DFT results

formula, system, method, remark, result
CH3OH(a) → CH2OH(a) + H(a) on Ru(0001) precovered with 1.3 hexafluoroacetylacetonato ligands/nm², "1.59 nm² cell, hfac: hexafluoroacetylacetonate", r2SCAN+rVV10//rev-vdW-DF2, the same calculation in rev-vdW-DF2 missed its lab check on clean surfaces' barriers, forward activation barrier from the adsorbed reactant 0.76 eV; reverse activation energy relative to the separately adsorbed products 1.01 eV
RhCl(PF3)2(a) → RhCl(PF3)(a) + PF3(a) on the rhodium (100) surface, -, r2SCAN+rVV10//rev-vdW-DF2, the same calculation in rev-vdW-DF2 missed its lab check; a bond is so stretched that an adsorbate may be little more than its pieces; it probably has a faster way to split, forward activation barrier from the adsorbed reactant 0.07 eV